DFT results

Formula & Method & Remark & Thermochemical threshold at 0 K [eV] \\
\hline
the gas-phase dissociative ionization e⁻ + Pt(MeCp)HMe2 → PtHMe2 + MeCp⁺ + 2 e⁻ & ωB97M-V//ωB97X-D3(BJ) & not checked against measurements; a ground state's spin is unsure & 11.36 \\